When Ge7Si [Pm] is calculated with r2SCAN, the lattice constant a is 6.873 Å, the lattice constant b is 3.976 Å and the lattice constant c is 13.12 Å. When a neutral Ga vacancy (6-fold site) in MnFe6Ga6 [Immm] (26-atom cell) is calculated with HSE06, the density of states within about 0.4 eV of the Fermi level is 0.295 states/eV per atom, the spin polarisation near the Fermi level is -12.09 %, the net spin moment of the cell is 36.61 μB and the largest spin moment on one atom is 3.947 μB. When Ga3PAsSb [Cmc21] is calculated with PBEsol (remark: doubtful: the gap is so narrow that the bands may be inverted), the hole mass (harmonic mean over directions) is 0.087 m_e. We ran PBEsol on neptunium diarsenide(100) [P4/nmm] (d_slab = 3.9 Å) and found that its work function is 4.51 eV. We ran HSE06 on Sr2Pt2In(100) [C2/c] (d_slab = 14.9 Å) (remark: doubtful: it includes the strain energy of another functional's geometry) and found that its surface energy is 0.82 J/m2. When a neutral nitrogen-site vacancy (V_N) (next to 1 In, 3 Sc and 2 Y) in YSc2InN4 [C2/m] (vs. pure elements, 32 atoms/cell) is calculated with SevenNet-0+D3(BJ) (machine-learned potential), the defect formation energy is 3.65 eV. We ran PBEsol on CsPO2H2(001) [Pnma] (d_slab = 11.9 Å) and found that its electron affinity is 0.66 eV. We ran HSE06 on a neutral zirconium-on-yttrium antisite (Zr_Y) in Mg6Y2Zr [P6/mmm] (vs. pure elements, 27 atoms/cell) (remark: doubtful: it includes the strain energy of another functional's geometry) and found that its defect formation energy is 0.53 eV.